Compound & Symmetry & Theory & Result \\
\hline
Cd3SeTe2 & I-4m2, tetragonal & WC & theoretical Eg^dir 0.489 eV \\
Pd2InBi & Pmn2_1, orthorhombic & r2SCAN & formation energy from the elements -0.39 eV/atom \\